DFT results

We ran r2SCAN meta-GGA on Sc3RuGa2Al2Zn [Amm2] and found that its volume is 17.5 Å³/atom.